At the rev-vdW-DF2//r2SCAN+rVV10 level, the reaction O-H* + Ru(tmm)(CO)3 → O-Ru(CO)3(tmm·H)* (Ru(tmm)(CO)3 = tricarbonyl(trimethylenemethane)ruthenium) on aminated monoclinic HfO2(001), with 3.8 bridging NH2 and 3.8 bridging OH per nm² (1.06 nm² cell) (remark: not checked against measurements; the slab has a lower form) shows a reaction energy with the products still adsorbed, referenced to the separated reactants of -0.45 eV.